Formula & Symmetry & System & Theory & Longitudinal elastic constant c$_{l}$ (input to AMSET) [GPa] \\
\hline
rhombohedral Bi2Te3 & R-3m & temperature: 300, bands: hse06, carriers: electrons, doping: 19 & strained cells' stresses (r2SCAN+rVV10) & 54 \\